Calculated properties

1. MoWTe4 in P2_1/m, no. 11, antimony atom occupying a tellurium lattice site (site 4 of 4), 12.5% Sb doping: PBE+D3(BJ) density of states N(E) averaged over approximately E_F ± 0.4 eV 0.338 states/eV per atom
2. Ni2PdPtSi4 in Pm, no. 6, cobalt atom occupying a platinum lattice site, 1 in every 4 substituted: r2SCAN density of states N(E) averaged over approximately E_F ± 0.4 eV 0.277 states/eV per atom
3. TaTiC2 in R-3m, no. 166: r2SCAN density of states N(E) averaged over approximately E_F ± 0.4 eV 0.264 states/eV per atom
4. murashkoite (iron(III) phosphide), neutral nitrogen in an interstitial position, 32-atom simulation cell: PBEsol density of states N(E) averaged over approximately E_F ± 0.4 eV 0.457 states/eV per atom, spin polarisation of the electronic states near the Fermi level 1.18 %, cell spin magnetic moment 0.242 μ_B, max. atomic spin moment m_s 0.463 μ_B
5. Ti4CN3 in Cmmm: LDA density of states N(E) averaged over approximately E_F ± 0.4 eV 0.360 states/eV per atom
6. TaAsCl in P-6m2, no. 187, selenium atom occupying a chlorine lattice site, 1 in every 8 substituted: PBE+D3(BJ) density of states N(E) averaged over approximately E_F ± 0.4 eV 0.465 states/eV per atom
7. GaIn2Sb3 in P3m1, no. 156, neutral missing indium atom (site 2 of 2), 24-atom simulation cell: LDA density of states N(E) averaged over approximately E_F ± 0.4 eV 0.386 states/eV per atom
8. GeSiCSn in P6_3mc, no. 186, gallium atom occupying a germanium lattice site, 1 in every 8 substituted: vdW-DF-cx density of states N(E) averaged over approximately E_F ± 0.4 eV 0.096 states/eV per atom